DFT results

Within PET-MAD-S 1.6 (machine-learned potential), Mg2SnSiN4 in I-4 is found to have a lowest q = 0 optical phonon frequency ν_opt (minus sign if imaginary) of 235.7 cm^-1.
A neutral tin-on-lead antisite defect (Sn_Pb) (12-fold site) in TiSnPb2O6 in No. 99 (30-atom host supercell) was studied in revTPSS, where its theoretical widest gap in the density of states around EF equals 1.366 eV and its theoretical highest occupied to lowest unoccupied eigenvalue gap equals 1.366 eV.
Indium on the germanium site (In_Ge) (next to 2 S and 1 Se) in a sheet of ordered GeS0.5Se0.5 (site fraction 1/16) was studied in HSEsol, where its theoretical widest gap in the density of states around EF equals 0.687 eV, its theoretical highest occupied to lowest unoccupied eigenvalue gap equals 0.154 eV, its total magnetization of the cell equals 1 Bohr magnetons and its maximum site-projected spin moment equals 0.260 Bohr magnetons.
Within GGA-PBE, a neutral phosphorus-on-antimony antisite defect (P_Sb) in Al4N2SbP in No. 6 (32-atom simulation cell, with respect to the elemental phases) is found to have a formation enthalpy of -1.6 eV.